Simulation summary

r2SCAN predicts that a neutral O vacancy (site 2 of 3) in Cr3Mn3O8 in C2/m (28-atom cell) (remark: not the ground state) has a total spin moment m_s of the cell of 46 Bohr magnetons and a maximum site-projected spin moment of 4.224 Bohr magnetons.
PBEsol gives a magnesium substitutional on lithium (MgLi) in rhombohedral ordered K2.5Li0.5Sb in #166 (substituted fraction x = 1/4) (remark: doubtful) a total spin moment m_s of the cell of 0.242 Bohr magnetons and a maximum site-projected spin moment of 0.010 Bohr magnetons.
HSE06+D3(BJ) gives V substituting for Hf in HfSnSe2Te2 in P-3m1 (1 in 4) (remark: doubtful) a total spin moment m_s of the cell of 1.422 Bohr magnetons.
rSCAN predicts that an iron substitutional on palladium (FePd) in L12 Pd3Sn in #221 (substituted fraction x = 1/24) (remark: doubtful: the moment doesn't fit the electron count, so bands are partly filled on this k-mesh) has a total spin moment m_s of the cell of 3.11 Bohr magnetons and a maximum site-projected spin moment of 3.187 Bohr magnetons.
r2SCAN predicts that a cadmium substitutional on lithium (CdLi) (site 3 of 3) in monoclinic lithium niobium oxide Li2NbO3 in #12 (substituted fraction x = 1/12) has a total spin moment m_s of the cell of 1 Bohr magnetons and a maximum site-projected spin moment of 0.121 Bohr magnetons.
PBEsol gives P substituting for S in Ga2S2Te in I41md (1 in 12) (remark: doubtful) a total spin moment m_s of the cell of 0.331 Bohr magnetons and a maximum site-projected spin moment of 0.054 Bohr magnetons.
r2SCAN gives a bismuth substitutional on selenium (BiSe) (site 1 of 6) in triclinic magnesium cadmium selenide MgCd2Se3 in #1 (substituted fraction x = 1/12) (remark: doubtful: the moment doesn't fit the electron count, so bands are partly filled on this k-mesh) a total spin moment m_s of the cell of 0.778 Bohr magnetons and a maximum site-projected spin moment of 0.258 Bohr magnetons.
r2SCAN gives a neutral Al-on-P antisite (site 2 of 4) in GaAl4P4As in Cm (30-atom cell) a total spin moment m_s of the cell of 1.997 Bohr magnetons and a maximum site-projected spin moment of 0.179 Bohr magnetons.